Calculated properties

When the gas-phase protolysis MoH2Cp2 + HN(CH3)2 → MoH(N(CH3)2)Cp2 + H2 is calculated with ωB97X-D3(BJ), the newly formed Mo–N bond distance in product 1 is 2.06 Å, the Mayer bond order of the new Mo-N bond in the first product is 0.84, the Hirshfeld partial charge on the Mo atom of the first product is 0.48 e, the length of the hydrogen–hydrogen bond formed in the second reaction product is 0.76 Å and the second-product Mayer bond order for the new H-H bond is 1.00.